[r2SCAN+D3(BJ)-ATM] NbTa₅C₃Se₆ (Cm): formation energy from the elements = -0.93 eV atom⁻¹
[BEEF-vdW] Zr12C6AsP2Se3 (P-62m) (remark: doubtful: it includes the strain energy of another functional's geometry): formation energy from the elements = -1.15 eV atom⁻¹
[HSE06 hybrid DFT] IrPTe (Pmn2₁) (remark: doubtful: it includes the strain energy of another functional's geometry): formation energy from the elements = -0.66 eV atom⁻¹
[GGA-PBEsol] Pb3SnSe4 (I4/mmm): formation energy from the elements = -0.51 eV atom⁻¹
[r2SCAN+D3(BJ)] ordered Hf₀.₆Ti₀.₄Se₂ (C2/m), two-dimensional (2D) nanosheet, 1 layer: formation energy from the elements = -1.35 eV atom⁻¹
[r2SCAN meta-GGA] Sn₆AuPdSb₂ (C2): formation energy from the elements = -0.05 eV atom⁻¹
[rev-vdW-DF2] ordered InGaS₁.₅Se₁.₅ (R3): formation energy from the elements = -0.52 eV atom⁻¹
[rVV10] ordered Zr₀.₅Ti₀.₅TaSnTe₆ (P1): formation energy from the elements = -0.36 eV atom⁻¹
[r2SCAN meta-GGA] AgInZrTe3 (P21/m): formation energy from the elements = -0.62 eV atom⁻¹
[GGA-PBEsol] AgTl₂KH₄ (Imm2): formation energy from the elements = 0.13 eV atom⁻¹
[r2SCAN meta-GGA] Ru2OsP12 (P1): formation energy from the elements = -0.51 eV atom⁻¹
[HSE06 hybrid DFT] ordered Sr₂InAu₃Sn₁.₅Ge₂.₅ (Fmm2): formation energy from the elements = -0.48 eV atom⁻¹